First-principles data

crystal  system  theory  remark  alloy formation energy referenced to the corresponding CrI3 and CrBr3 sheets [meV/atom]
ordered CrI2.5Br0.5  ultrathin sheet  PBEsol  doubtful: the cell and its end members may not have kept one structure  3.689